First-principles data

GaGeI in Cmcm, temperature: 300, grain: 20, mass of: I, mass: 300.0 by Boltzmann equation in r2SCAN+rVV10, with I's mass set to 300 => off-diagonal share of the phonon thermal conductivity at room temperature from r2SCAN Boltzmann transport with one atomic species assigned a different mass 0.91 %, four-phonon contribution to the total scattering rate of heat-carrying phonons at room temperature with one element's mass modified (BTE, r2SCAN) 17.7 %, mean free path Λ_50 at which the normalized cumulative κ_lat reaches 0.5 (r²SCAN BTE, one element's mass modified, T = 300 K) 26.6 nm, κ_ph,a (300 K, r2SCAN BTE, modified mass for one atomic species) 8.85 W m⁻¹ K⁻¹, phonon thermal conductivity along the b axis at room temperature from r²SCAN Boltzmann transport calculations with the mass of one atomic species modified 0.57 W m⁻¹ K⁻¹, c-axis lattice thermal conductivity at room temperature from the Boltzmann transport equation in r2SCAN with the atomic mass of one element altered 5.10 W m⁻¹ K⁻¹
barium germanate (BaGeO3) in P-1 by Boltzmann equation in r2SCAN => wave-like tunneling fraction of the lattice thermal conductivity at room temperature from the Boltzmann transport equation with r2SCAN 20.61 %, lattice thermal conductivity anisotropy κ_max/κ_min at room temperature (r2SCAN) 1.63, smallest principal value of the lattice thermal conductivity tensor at room temperature calculated with the r²SCAN functional 1.05 W m⁻¹ K⁻¹, mean relative phonon linewidth at room temperature (r2SCAN) 2.9 %, BTE-calculated mean phonon thermal conductivity κ_ph at room temperature using the r²SCAN functional 1.38 W m⁻¹ K⁻¹
SrRh2Al10 in Cmcm by r²SCAN => net magnetization 0.00 μB/atom
LiSc2Pt2 in Immm by the bands' velocities (r2SCAN, with PBEsol's spin-orbit correction) => r2SCAN plasma energy including any spin-orbit correction 3.09 eV
L21 Ni2TaAl by revTPSS => formation energy from the elements -0.45 eV per atom
Zr3SnN in Cmcm by r²SCAN => calculated density 7.35 g/cm3, decomposition energy (negative if stable) -7 meV per atom, cohesion energy 6.17 eV per atom, density of states at the Fermi level 0.39 per eV per atom
GdSbTe3 in R3m by r²SCAN => shear modulus 16 GPa, Young's modulus 39 GPa
BaLu2O4 in Pnma by HSE => calculated min. direct gap 4.69 eV